tetragonal ZrVFe2Ir2Ga2 (P-4m2) / MACE-MPA-0 (machine-learned potential) (remark: without LO-TO splitting) / maximum zone-center phonon frequency (no LO-TO splitting) 215 cm-1
cubic Mo4RhPt intermetallic (F-43m) / PET-OMat-S (machine-learned potential) (remark: without LO-TO splitting) / maximum zone-center phonon frequency (no LO-TO splitting) 269 cm-1
tetragonal AuZn2Ga intermetallic (P4/mmm) / DFT-PBEsol (remark: without LO-TO splitting) / maximum zone-center phonon frequency (no LO-TO splitting) 214 cm-1
orthorhombic Mg5Cu3 intermetallic (Cmmm) / MACE-MPA-0 (machine-learned potential) (remark: without LO-TO splitting) / maximum zone-center phonon frequency (no LO-TO splitting) 337 cm-1